Computed values

| Formula | Space group | Method | Volume [Å³ per atom] |
|---|---|---|---|
| Tl4Tb3ErS8 | R-3m | r2SCAN+rVV10 | 25.7 |
| Au₄La₃Sr₃ | Amm2 | r2SCAN | 30.8 |
| Al₇AuLa₂ | P4̄m2 | r2SCAN | 20.9 |
| InPt₂La₄ | Pbam | r2SCAN | 29.1 |